DFT-PBEsol predicts that diffusion of the pair of substitutional S and a vacancy on Al sites along the Σ5 (310)[001] symmetric tilt grain boundary in CsCl-type NiAl (remark: not checked against measurements; the defect's lowest form includes an antisite, and might come apart) has a ΔE_seg (reference: same defect in bulk NiAl, negative = segregation favored) of -1.59 eV.